Computed values

At the GGA-PBEsol level, the band of the bend of SiH bonded to three Si (4 modes per cell) at the reacting site before the step H* + H* → H2(g) (at two bonded surface atoms (Si-H and Si-H)) on Si(110) covered with adsorbed H (1.3 nm² cell) (remark: not checked against measurements; rough, from few k-points) shows an infrared intensity (per cell, summed over both in-plane directions) of 1100 km/mol.
According to GGA-PBEsol, the band of the Si-O stretch of O bonded to Hf and Si (mixed with the symmetric Hf-O stretch of O bonded to Hf and Si; the higher in wavenumber of 2 such; one mode per cell) at the reacting site after the step Hf-O-H* + SiCl4 → Hf-O-SiCl3* + HCl (earlier: HfCl4 binds at O-H and loses Cl as HCl, then H2O replaces the grafted group's Cl with OH, releasing HCl (three times)) on α-cristobalite SiO2(101) surface with 4.9 single silanol groups per nm² (1.6 nm² cell) (remark: not checked against measurements; a dipole slope is far from the other methods'; the product may have lower forms; rough, from few k-points) has an infrared intensity (per cell, summed over both in-plane directions) of 440 km/mol.
At the r²SCAN+rVV10 level, the band of the antisymmetric Si-N stretch of NH bonded to two Si (one mode per cell) on β-Si3N4(0001) with 6.0 OH/nm² and 6.0 NH/nm² (1.5 nm² cell) (remark: not checked against measurements; less sure, as it couples to atoms that were held) shows an infrared intensity (per cell, field normal to the surface) of 57 km/mol.
At the GGA-PBEsol level, the band of the bend of GeH bonded to two Ge (mixed with the bend of H bonded to two Ge; the lower in wavenumber of 2 such; one mode per cell) at the reacting site after the step H* + H* → H2(g) (with both atoms from the first of two neighbouring top atoms that aren't dimerised (GeH-H and GeH-H); each site atom also has an outer H) on Ge(001)-(2×1) surface covered with adsorbed hydrogen (2.6 nm² cell) (remark: not checked against measurements; the product may have lower forms) shows an infrared intensity (per cell, field normal to the surface) of 0.3 km/mol.